First-principles data

Ga5Cl9 in R-3c, at 6 GPa by PBEsol → theoretical band gap 2.1 eV
Tl2LiInCl6 in P-3m1, +1% uniaxial strain along [0001] by PBE → mean transverse strain -0.014 %
Al4PAs2Sb in R3m by HSE06+D3(BJ) → theoretical smallest direct gap 1.400 eV
Cd2Zn2S3Se in P3m1 by MACE-MPA-0 (machine-learned potential) → bulk modulus 55 GPa
CdSn3S4 in R-3m, ε = +3% along [0001], all other strain components zero by PBE → mean distance to the nearest neighbour 2.897 Å, shortest distance from Cd to its first shell of neighbours 2.821 Å, longest distance from Cd to its first shell of neighbours 2.821 Å
BaCa2Ti3O9 in Cmmm, on the lattice of BaSr2Ti3O9 by r²SCAN → mean distance to the nearest neighbour 2.113 Å, mean distance from the Ca site to its 12 nearest neighbours 2.766 Å
rocksalt SnAs by PBEsol → volume 23 Å³ per atom
SnCdO2 in P4mm, lattice parameters set to SnZnO2 values by LDA → density of states within about 0.4 eV of the Fermi level 0.310 states/eV per atom
RhAl in R-3m by PBE → density 7.565 g/cm³, mean distance to the nearest neighbour 2.587 Å, lattice constant a 2.884 Å, lattice constant c 11.88 Å, shortest distance from Rh to another atom 2.587 Å [experiment: RhAl (Pm-3m): density = 8.1 g/cm³ (X-ray)]
Ga2AlP3 in I-4m2, -2.4% biaxial strain in the (001) plane by HSE06@PBE → theoretical band gap 2.1 eV
hexagonal GeSb4Te7 in P-3m1, +2% biaxial strain in the (0001) plane by rVV10 → energy relative to the unstrained cell 5.266 meV/atom, mean in-plane stress, positive in tension 1.253 GPa
ScBi2SbS6 in R3m by LDA → volume 23 Å³ per atom